When the (010) facet of Pd5Pt2Fe2 [No. 12] (d_slab = 3.8 Å) is calculated with HISS (remark: doubtful: it includes the strain energy of another functional's geometry), the surface energy γ is 1.6 J m⁻².
When the (100) surface of Ga3Al2P5 [Imm2] (3.9 Å film) is calculated with PBEsol, the surface energy γ is 0.8 J m⁻².
When the (110) facet of VN [No. 109] (d_slab = 4.7 Å) is calculated with HSE06 (remark: doubtful: it includes the strain energy of another functional's geometry), the surface energy γ is 3.3 J m⁻².
When the (100) facet of NiMg4O5 [No. 12] (d_slab = 4.3 Å) is calculated with PBEsol+SOC (remark: doubtful: it includes the strain energy of another functional's geometry), the surface energy γ is 3.1 J m⁻².
We ran PBEsol on the (10-11) surface of Ni4Zn [R-3m] (6.5 Å film) and found that its surface energy γ is 2.2 J m⁻².
When the (100) facet of InPt3 [No. 139] (d_slab = 8.1 Å) is calculated with HSE06 (remark: doubtful: it includes the strain energy of another functional's geometry), the surface energy γ is 1.6 J m⁻².
When the (001) facet of PdLa2Ca [No. 62] (d_slab = 9.6 Å) is calculated with PET-OMAD-S (machine-learned potential), the surface energy γ is 0.7 J m⁻².
When the (0001) facet of Eu [No. 194] (d_slab = 12.2 Å) is calculated with HSE06 (remark: doubtful: it includes the strain energy of another functional's geometry), the surface energy γ is 0.5 J m⁻².
We ran SCAN on the (110) surface of NbWGe4 [C2/m] (6.2 Å film) (remark: doubtful: it includes the strain energy of another functional's geometry) and found that its surface energy γ is 1.9 J m⁻².
When the (100) surface of LaPt2Ge [Pnma] (11.4 Å film) is calculated with r²SCAN, the surface energy γ is 1.4 J m⁻².
We ran HSE06 on the (10-11) facet of In4CuPd2 [No. 166] (d_slab = 3.6 Å) (remark: doubtful: it includes the strain energy of another functional's geometry) and found that its surface energy γ is 0.7 J m⁻².
When the (010) facet of Au2NiLa2 [No. 12] (d_slab = 8.0 Å) is calculated with r²SCAN+rVV10 (remark: doubtful: it includes the strain energy of another functional's geometry), the surface energy γ is 1.3 J m⁻².
We ran r²SCAN on the (110) facet of RhMo4V5 [No. 123] (d_slab = 6.4 Å) and found that its surface energy γ is 2.9 J m⁻².
When the (001) facet of WSc [No. 129] (d_slab = 22.5 Å) is calculated with r²SCAN+SOC, the surface energy γ is 0.8 J m⁻².
When the (001) facet of rock salt PbPo (d_slab = 13.1 Å) is calculated with HSE06, the surface energy γ is 0.1 J m⁻².
We ran PBEsol on the (110) facet of VCsSe3 [No. 20] (d_slab = 6.5 Å) and found that its surface energy γ is 0.1 J m⁻².